Computed values

Q: What does r²SCAN give for aluminum hydride (AlH₃) [R3̄c]?
A: The hydrostatic pressure coefficient of the energy gap is 219 meV/GPa, the calculated ∂Eg/∂(ln V) is -7.58 eV, the calculated direct band gap deformation potential ∂Eg,dir/∂ln V is -6.89 eV and the bulk modulus under hydrostatic loading is 34.6 GPa.
Measurements on it find a bulk modulus of 40 GPa.

Task: estimate the r²SCAN result for the 193Ir Mössbauer resonance in Ir₄SiP [P4/mmm].
Answer: Ir Mössbauer isomer shift with respect to iridium metal -0.55 mm/s

Q: What does r²SCAN+rVV10 give for CsCrP2Se5S2 [C2]?
A: The average volume per atom is 27.4 Å³/atom.

Task: estimate the r²SCAN+U+rVV10 result for AgNiF₂ [R3̄m].
Answer: λ at the reflectance dip 440 nm and dip reflectance 6 %

Task: estimate the r²SCAN result for Ruddlesden–Popper Li₂La₂Ti₃O₁₀.
Answer: lithium electric field gradient (Vzz) 0.22 ×10²¹ V/m², η of the EFG at Li 0.00, Li quadrupolar coupling magnitude 0.215 MHz, highest NQR transition frequency for Li 0.108 MHz, lanthanum electric field gradient (Vzz) 1.76 ×10²¹ V/m² and η of the EFG at La 0.00

Q: What does r²SCAN shifted to the HSE06 gap give for CsKGeF6 [P312]?
A: The long-wavelength refractive index is 1.36, the optical dielectric constant is 1.85, the refractive index at 589 nm is 1.37, the zero-frequency electronic birefringence Δn(0) is 0.005, the double refraction for 589 nm light is 0.005 and the V-number is 98.

Q: What does r²SCAN+U give for MnMoF₅ [C2/c]?
A: The effective mass of electrons along the crystallographic c axis is 0.67 m_e, the electron mass parallel to the b-axis is 1.5 m_e and the effective mass of electrons normal to the (100) plane is 1.7 m_e.

Task: estimate the r²SCAN result for Sc5IrAu2 [Pbam].
Answer: density of states at the Fermi level 0.76 per eV per atom